{"compound": "a-Te62Ge28Se10", "method": "r2SCAN+rVV10", "remark": "a learned potential made the glass", "specific heat capacity in the harmonic approximation at 100 K [J g⁻¹ K⁻¹]": 0.182, "specific heat capacity in the harmonic approximation at 150 K [J g⁻¹ K⁻¹]": 0.205, "specific heat capacity in the harmonic approximation at 200 K [J g⁻¹ K⁻¹]": 0.216, "specific heat capacity in the harmonic approximation at 250 K [J g⁻¹ K⁻¹]": 0.222, "specific heat capacity in the harmonic approximation at 300 K [J g⁻¹ K⁻¹]": 0.225, "specific heat capacity in the harmonic approximation at 400 K [J g⁻¹ K⁻¹]": 0.228}
{"compound": "amorphous Bi28Ti7Te65 oxide", "method": "r2SCAN+rVV10", "remark": "a learned potential made the glass", "specific heat capacity in the harmonic approximation at 500 K [J g⁻¹ K⁻¹]": 0.371, "specific heat capacity in the harmonic approximation at 600 K [J g⁻¹ K⁻¹]": 0.381}